crystal, system, functional, remark, result
silicon–carbon bond scission by the OH⁻ ion in water for SiC or SiCO modeled as the cluster Si(OH)3-CH2SiH3, "no further explicit waters, etchant at 1 mol/L, associative path", LC-ωPBE-D3(BJ)/SMD//B3LYP-D4, "this method missed its lab check; the change with temperature is unreliable; with so few waters the separated reactants lie too high, so the etchant seems too reactive", per-bond log10 TST rate (rate in s⁻¹) for 1 M etchant at T = 80 °C -1.4
wet-etch step in which HF in water breaks the Ge-O bond of the GeO2 cluster model Ge(OH)3-OGeH3, "3 additional explicit H₂O, etchant at 1 mol L⁻¹, associative reaction path", ωB97M-V/C-PCM//B3LYP-D4, this method missed its lab check; the change with temperature is unreliable, per-bond log10 TST rate (rate in s⁻¹) for 1 M etchant at T = 80 °C 3.8
Ge–Si bond oxidation in GeHF2-SiH3 (SiGe cluster model) by aqueous H2O2, "with 3 extra water molecules treated explicitly, 1 mol L⁻¹ etchant, oxidation via a multistep mechanism", ωB97M-V/C-PCM//B3LYP-D4, this method missed its lab check; the change with temperature is unreliable; ωB97M-V's barriers for Ge and SiGe are far above those from measured etch rates, per-bond log10 TST rate (rate in s⁻¹) for 1 M etchant at T = 80 °C -1.1
the aqueous cleavage of the Si-N bond of Si(NH2)3-N(CH3)SiH3 (a cluster model of SiCN) by HF with H3O⁺, "3 further explicit waters, etchant at 1 mol/L, its parts already together, associative path", r2SCAN-D4/SMD//B3LYP-D4, "this method missed its lab check; the change with temperature is unreliable; probably overstates the barrier, as another protonated group would leave first; a lower path may exist; ωB97M-V's Si-N barriers are far below those from measured etch rates", common logarithm of the transition-state theory (TST) rate per bond per second with 1 molar pre-associated etchant at 80 °C 6.6
wet-etch step in which H3PO4 in water breaks the Si-O bond of the SiO2 cluster model Si(OSiH3)2Cl-OSiH3, "3 additional explicit H₂O, etchant at 1 mol L⁻¹, associative reaction path", PBE0-D3(BJ)/SMD//B3LYP-D4, this method missed its lab check; the change with temperature is unreliable, per-bond log10 TST rate (rate in s⁻¹) for 1 M etchant at T = 80 °C 0.3; per-bond log10 TST rate (rate in s⁻¹) for 1 M etchant at T = 160 °C 0.3
aqueous-phase reaction in which H2O2 oxidizes the Si-H bond of a Si(GeH3)(SiH3)2-H cluster used to model SiGe, "concerted oxidation with 3 additional explicit waters, etchant concentration 1 mol L⁻¹", LC-ωPBE-D3(BJ)/SMD//B3LYP-D4, "this method missed its lab check; the change with temperature is unreliable; B3LYP-D4 and ωB97M-V disagree, so the saddle may be misplaced", per-bond log10 TST rate (rate in s⁻¹) for 1 M etchant at T = 80 °C -18.8
aqueous-phase Ge–O bond scission by HF + H3O⁺ in the GeO2 model cluster GeCl3-OGeH3, "extra explicit H2O: 3, etchant: 1 mol/L, preassociated, mechanism: associative", r2SCAN-D4/SMD//B3LYP-D4, this method missed its lab check; the change with temperature is unreliable, common logarithm of the transition-state theory (TST) rate per bond per second with 1 molar pre-associated etchant at 80 °C 4.2
"the aqueous cleavage of the In-O bond of In(OH)2(H2O)-OSn(OH)3 (a cluster model of an oxide of In, Ga, Zn or Sn, such as IGZO or ITO) by HF", "3 further explicit waters, etchant at 1 mol/L, a path on which the metal first binds the new group", ωB97M-V/C-PCM//B3LYP-D4, "this method missed its lab check; the change with temperature is unreliable; the metal has fewer neighbors than in many solids, so may react far more easily than its film; the metal may hold too few waters; ωB97M-V's barriers on metals are below measured ones; forms with a further bridge, which can be much lower, were left out", per-bond log10 TST rate (rate in s⁻¹) for 1 M etchant at T = 80 °C 3.9
aqueous cleavage of the Si-H bond of SiH(SiH3)2-H (a cluster model of silicon) by HF with HCl, "1 M pre-complexed etchant, +3 explicit H2O, direct reaction, no adduct formed", PBE0-D3(BJ)/SMD//B3LYP-D4, this method missed its lab check; the change with temperature is unreliable, common logarithm of the transition-state theory (TST) rate per bond per second with 1 molar pre-associated etchant at 80 °C -2.3
aqueous cleavage of the Ge-F bond of [GeF5-F]²⁻ by water (helped by HF), "1 M etchant, +3 explicit H2O, dissociative route", ωB97M-V/C-PCM//B3LYP-D4, this method missed its lab check; the change with temperature is unreliable; continuum solvation is poor at so high a charge, per-bond log10 TST rate (rate in s⁻¹) for 1 M etchant at T = 80 °C -1.6
the aqueous cleavage of the Hf-O bond of Hf(OH)3-OHf(OH)3 (a cluster model of HfO2) by HCl, "3 further explicit waters, etchant at 1 mol/L, its parts already together, a path on which the metal first binds the new group", LC-ωPBE-D3(BJ)/SMD//B3LYP-D4, "this method missed its lab check; the change with temperature is unreliable; the metal has fewer neighbors than in many solids, so may react far more easily than its film; the metal may hold too few waters; ωB97M-V's barriers on metals are below measured ones; forms with a further bridge, which can be much lower, were left out", common logarithm of the transition-state theory (TST) rate per bond per second with 1 molar pre-associated etchant at 80 °C 4.3
aqueous cleavage of the Si-O bond of Si(OH)2(O⁻)-OSiH3 (a cluster model of SiO2 in an alkali) by water (helped by H3PO4), "3 additional explicit H₂O, etchant at 1 mol L⁻¹, associative reaction path", r2SCAN-D4/SMD//B3LYP-D4, this method missed its lab check; the change with temperature is unreliable, per-bond log10 TST rate (rate in s⁻¹) for 1 M etchant at T = 80 °C 3.7; per-bond log10 TST rate (rate in s⁻¹) for 1 M etchant at T = 160 °C 5.4
"Si-O bond breaking (Ti silicate cluster: Si(OH)3-OTi(OH)3, etching species: HF2⁻, solvent: water)", "3 additional explicit H₂O, etchant at 1 mol L⁻¹, associative reaction path", ωB97M-V/C-PCM//B3LYP-D4, "this method missed its lab check; the change with temperature is unreliable; the metal has fewer neighbors than in many solids, so may react far more easily than its film; the metal may hold too few waters; forms with a further bridge, which can be much lower, were left out", per-bond log10 TST rate (rate in s⁻¹) for 1 M etchant at T = 80 °C 4.6
aqueous-phase Si–O bond scission by HF + H3O⁺ in the SiO2 model cluster Si(OSiH3)3-OSiH3, "extra explicit H2O: 3, etchant: 1 mol/L, preassociated, mechanism: associative", LC-ωPBE-D3(BJ)/SMD//B3LYP-D4, this method missed its lab check; the change with temperature is unreliable, common logarithm of the transition-state theory (TST) rate per bond per second with 1 molar pre-associated etchant at 80 °C -0.5
hydrolytic Si–N scission mediated by aqueous H3PO4 in a Si(NHSiH3)3-NH2 cluster representing silicon nitride, "3 additional explicit H₂O, etchant at 1 mol L⁻¹, associative reaction path", ωB97M-V/C-PCM//B3LYP-D4, this method missed its lab check; the change with temperature is unreliable; ωB97M-V's Si-N barriers are far below those from measured etch rates, per-bond log10 TST rate (rate in s⁻¹) for 1 M etchant at T = 80 °C 5.4; per-bond log10 TST rate (rate in s⁻¹) for 1 M etchant at T = 160 °C 4.7
the aqueous cleavage of the B-O bond of [B(OH)2F-OSiH3]⁻ (a cluster model of borosilicate glass) by OH⁻, "3 further explicit waters, etchant at 1 mol/L, dissociative path", ωB97M-V/C-PCM//B3LYP-D4, this method missed its lab check; the change with temperature is unreliable; continuum solvation is poor at so high a charge, per-bond log10 TST rate (rate in s⁻¹) for 1 M etchant at T = 80 °C 0.4
the aqueous cleavage of the Ge-Sn bond of Ge(OH)3-SnH3 (a cluster model of GeSn) by water, "3 further explicit waters, in pure water, associative path", r2SCAN-D4/SMD//B3LYP-D4, this method missed its lab check; the change with temperature is unreliable, lg(k/s⁻¹) per bond from Eyring theory in pure H2O at 80 °C -5.7; lg(k/s⁻¹) per bond from Eyring theory in pure H2O at 160 °C -3.8
aqueous cleavage of the Si-O bond of Si(CH=CH2)(OH)2-OSiH3 (a cluster model of a low-k film or a silane's monolayer) by F⁻, "3 additional explicit H₂O, etchant at 1 mol L⁻¹, associative reaction path", r2SCAN-D4/SMD//B3LYP-D4, this method missed its lab check; the change with temperature is unreliable, per-bond log10 TST rate (rate in s⁻¹) for 1 M etchant at T = 80 °C 3.6
"Si–O bond-breaking reaction with two HF in aqueous etching of SiO2, modeled by the Si(OH)2F-OSi(OH)3 cluster", "extra explicit H2O: 3, etchant: 1 mol/L, preassociated, mechanism: associative", LC-ωPBE-D3(BJ)/SMD//B3LYP-D4, this method missed its lab check; the change with temperature is unreliable, common logarithm of the transition-state theory (TST) rate per bond per second with 1 molar pre-associated etchant at 80 °C 4.3
Si-N bond breaking by HF(aq) in a cluster model of polysilazane or H-rich silicon nitride (SiH2(NH2)-NHSiH3), "3 additional explicit H₂O, etchant at 1 mol L⁻¹, associative reaction path", LC-ωPBE-D3(BJ)/SMD//B3LYP-D4, "this method missed its lab check; the change with temperature is unreliable; probably overstates the barrier, as another protonated group would leave first; ωB97M-V's Si-N barriers are far below those from measured etch rates", per-bond log10 TST rate (rate in s⁻¹) for 1 M etchant at T = 80 °C 4.0
the aqueous cleavage of the P-O bond of PO(OH)2-OPO(OH)2 (a cluster model of phosphosilicate glass) by water (helped by H3PO4), "3 further explicit waters, etchant at 1 mol/L, direct path with no adduct", r2SCAN-D4/SMD//B3LYP-D4, this method missed its lab check; the change with temperature is unreliable, per-bond log10 TST rate (rate in s⁻¹) for 1 M etchant at T = 80 °C -3.5; per-bond log10 TST rate (rate in s⁻¹) for 1 M etchant at T = 160 °C -0.3
the aqueous oxidation of the Si-Ge bond of SiH(GeH3)(OH)-GeH3 (a cluster model of SiGe) by HO2⁻, "3 further explicit waters, etchant at 1 mol/L, multistep oxidation", r2SCAN-D4/SMD//B3LYP-D4, this method missed its lab check; the change with temperature is unreliable; ωB97M-V's barriers for Ge and SiGe are far above those from measured etch rates, per-bond log10 TST rate (rate in s⁻¹) for 1 M etchant at T = 80 °C 7.1
aqueous-phase Al–O bond scission by HF + H3O⁺ in the Al2O3 model cluster Al(OH)F(H2O)-OAl(OH)2(H2O), "reactants plus 3 explicit H2O, preformed etchant complex conc. 1 M, incoming group attaches to the metal first", r2SCAN-D4/SMD//B3LYP-D4, "this method missed its lab check; the change with temperature is unreliable; the metal has fewer neighbors than in many solids, so may react far more easily than its film; the metal may hold too few waters; ωB97M-V's barriers on metals are below measured ones; forms with a further bridge, which can be much lower, were left out", common logarithm of the transition-state theory (TST) rate per bond per second with 1 molar pre-associated etchant at 80 °C 5.3
aqueous-phase attack of the HF2⁻ ion that cleaves the Si–N bond of Si(OH)3-NHSiF3 (a cluster representing silicon nitride), "3 additional explicit H₂O, etchant at 1 mol L⁻¹, associative reaction path", LC-ωPBE-D3(BJ)/SMD//B3LYP-D4, this method missed its lab check; the change with temperature is unreliable; a lower path may exist; ωB97M-V's Si-N barriers are far below those from measured etch rates, per-bond log10 TST rate (rate in s⁻¹) for 1 M etchant at T = 80 °C -0.2
the aqueous cleavage of the Si-Si bond of Si(SiH3)2(OH)-SiH3 (a cluster model of silicon) by OH⁻, "1 further explicit water, etchant at 1 mol/L, associative path", ωB97M-V/C-PCM//B3LYP-D4, "this method missed its lab check; the change with temperature is unreliable; with so few waters the separated reactants lie too high, so the etchant seems too reactive", per-bond log10 TST rate (rate in s⁻¹) for 1 M etchant at T = 80 °C 4.4
splitting of SiH3-Br at the Si-Br bond by F⁻ under aqueous conditions, "3 additional explicit H₂O, etchant at 1 mol L⁻¹, associative reaction path", PBE0-D3(BJ)/SMD//B3LYP-D4, "this method missed its lab check; the change with temperature is unreliable; rough, as its top isn't a saddle", per-bond log10 TST rate (rate in s⁻¹) for 1 M etchant at T = 80 °C 7.2
"Si-C bond breaking in the Si(OH)2F-CH2SiH3 model cluster for SiC or SiCO (etchant: HF, solvent: water)", "3 additional explicit water molecules, 1 M etchant, direct pathway without adduct formation", r2SCAN-D4/SMD//B3LYP-D4, this method missed its lab check; the change with temperature is unreliable, per-bond log10 TST rate (rate in s⁻¹) for 1 M etchant at T = 80 °C -9.1
aqueous cleavage of the Hf-N bond of Hf(NH2)3-NHHf(NH2)3 (a cluster model of a nitrogen-rich nitride of Hf) by water, "hydrolyzed in pure water, 3 more waters included explicitly", PBE0-D3(BJ)/SMD//B3LYP-D4, "this method missed its lab check; the change with temperature is unreliable; the metal has fewer neighbors than in many solids, so may react far more easily than its film; the metal may hold too few waters; ωB97M-V's barriers on metals are below measured ones; forms with a further bridge, which can be much lower, were left out", lg(k/s⁻¹) per bond from Eyring theory in pure H2O at 80 °C 5.7; lg(k/s⁻¹) per bond from Eyring theory in pure H2O at 160 °C 7.0
aqueous-phase oxidation of GeH(SiH3)2-SiH3 (a cluster representing SiGe) at the Ge-Si bond by the HO2⁻ ion, "with 3 extra water molecules treated explicitly, 1 mol L⁻¹ etchant, oxidation via a multistep mechanism", PBE0-D3(BJ)/SMD//B3LYP-D4, this method missed its lab check; the change with temperature is unreliable; ωB97M-V's barriers for Ge and SiGe are far above those from measured etch rates, per-bond log10 TST rate (rate in s⁻¹) for 1 M etchant at T = 80 °C 4.6
aqueous cleavage of the Si-O bond of Si(OH)3-OCH3 (a cluster model of deposited SiO2) by HF2⁻, "3 additional explicit H₂O, etchant at 1 mol L⁻¹, associative reaction path", PBE0-D3(BJ)/SMD//B3LYP-D4, this method missed its lab check; the change with temperature is unreliable, per-bond log10 TST rate (rate in s⁻¹) for 1 M etchant at T = 80 °C 3.2
the aqueous cleavage of the Si-Si bond of SiH2(OH)-SiH2F (a cluster model of silicon) by OH⁻, "3 further explicit waters, etchant at 1 mol/L, associative path", DLPNO-CCSD(T)/CBS//B3LYP-D4 plus ωB97M-V/SMD solvation, this method missed its lab check; the change with temperature is unreliable, per-bond log10 TST rate (rate in s⁻¹) for 1 M etchant at T = 80 °C 5.2
"Si–N hydrolysis (cluster: Si(OH)3-NHSi(CH3)3, model for: SiCN, reagent and solvent: water)", "associative pathway in pure water, 3 extra explicit H2O", ωB97M-V/C-PCM//B3LYP-D4, this method missed its lab check; the change with temperature is unreliable; ωB97M-V's Si-N barriers are far below those from measured etch rates, lg(k/s⁻¹) per bond from Eyring theory in pure H2O at 80 °C -0.7; lg(k/s⁻¹) per bond from Eyring theory in pure H2O at 160 °C -0.1